First-principles data

Calculations on Zr5Pd4Zn (P4/mmm) with r²SCAN yield an unscreened Drude plasma energy of 4.62 eV, a minimum unscreened plasma energy over polarizations of 3.57 eV, a lowest plasmon frequency of 11.96 eV, a negative of the ratio of the real to the imaginary part of the permittivity at 633 nm of 0.72, an α_s (opaque sample) of 36 % and a visible light transmittance of a 10 nm film of 39 %.
Calculations on MnPdAuZn (I-4m2) with r²SCAN yield an unscreened Drude plasma energy of 6.14 eV, a minimum unscreened plasma energy over polarizations of 5.62 eV, a negative of the ratio of the real to the imaginary part of the permittivity at 633 nm of 0.46, an α_s (opaque sample) of 36 %, a visible light transmittance of a 10 nm film of 33 % and a bandwidth of hyperbolic dispersion of 0.00 eV.
Calculations on TiTaC (P3m1) with r²SCAN yield an unscreened Drude plasma energy of 3.87 eV, an α_s (opaque sample) of 50 %, a visible light transmittance of a 10 nm film of 24 % and an average interband contribution to Im(ε) in the 800–2500 nm range of 23.
Calculations on Ca2Cu7Al12 (P-3) with r²SCAN yield an unscreened Drude plasma energy of 4.71 eV, a minimum unscreened plasma energy over polarizations of 4.22 eV, a lowest plasmon frequency of 14.61 eV, a negative of the ratio of the real to the imaginary part of the permittivity at 633 nm of 0.30, an α_s (opaque sample) of 30 % and a visible light transmittance of a 10 nm film of 16 %.
Calculations on Pd5CdAs (P4/mmm) with r²SCAN yield an unscreened Drude plasma energy of 4.85 eV, a minimum unscreened plasma energy over polarizations of 4.70 eV, a negative of the ratio of the real to the imaginary part of the permittivity at 633 nm of 0.23, an α_s (opaque sample) of 38 %, a visible light transmittance of a 10 nm film of 22 % and a bandwidth of hyperbolic dispersion of 0.00 eV.
With r2SCAN+rVV10, we obtain for palladium diselenide (R-3m) an unscreened Drude plasma energy of 1.87 eV, a lowest plasmon frequency of 4.45 eV, an interband transition threshold of 0.32 eV, an above-plasmon transparency window width of 0.00 eV, an α_s (opaque sample) of 46 % and a visible light transmittance of a 10 nm film of 18 %.
With r²SCAN, we obtain for PdGa6 (Cmcm) an unscreened Drude plasma energy of 5.95 eV, a minimum unscreened plasma energy over polarizations of 4.89 eV, a lowest plasmon frequency of 14.31 eV, a negative of the ratio of the real to the imaginary part of the permittivity at 633 nm of 0.80, an α_s (opaque sample) of 23 % and a visible light transmittance of a 10 nm film of 12 %.
With r²SCAN, we obtain for Sr2Mg2Ga (C2/c) an unscreened Drude plasma energy of 2.58 eV, a minimum unscreened plasma energy over polarizations of 1.96 eV, a lowest plasmon frequency of 9.99 eV, a negative of the ratio of the real to the imaginary part of the permittivity at 633 nm of 0.56, an α_s (opaque sample) of 37 % and a visible light transmittance of a 10 nm film of 30 %.
With r²SCAN, we obtain for nickel arsenide (P-6m2) an unscreened Drude plasma energy of 5.34 eV, a minimum unscreened plasma energy over polarizations of 5.12 eV, a lowest plasmon frequency of 20.06 eV, a negative of the ratio of the real to the imaginary part of the permittivity at 633 nm of 0.62, an α_s (opaque sample) of 34 % and a visible light transmittance of a 10 nm film of 35 %.
Calculations on MgCoRhSi (F-43m) with r²SCAN yield an unscreened Drude plasma energy of 4.33 eV, a lowest plasmon frequency of 18.94 eV, a negative of the ratio of the real to the imaginary part of the permittivity at 633 nm of 0.03, an α_s (opaque sample) of 46 %, a visible light transmittance of a 10 nm film of 27 % and an average interband contribution to Im(ε) in the 800–2500 nm range of 21.
Calculations on VFe5Al4 (P4/mmm) with r²SCAN yield an unscreened Drude plasma energy of 2.29 eV, a minimum unscreened plasma energy over polarizations of 1.90 eV, a lowest plasmon frequency of 18.35 eV, an α_s (opaque sample) of 44 %, a visible light transmittance of a 10 nm film of 19 % and a bandwidth of hyperbolic dispersion of 0.00 eV.
With r²SCAN, we obtain for V2W2Mo5 (P-1) an unscreened Drude plasma energy of 6.82 eV, a minimum unscreened plasma energy over polarizations of 6.52 eV, a lowest plasmon frequency of 10.97 eV, a negative of the ratio of the real to the imaginary part of the permittivity at 633 nm of 0.07, an α_s (opaque sample) of 35 % and a visible light transmittance of a 10 nm film of 16 %.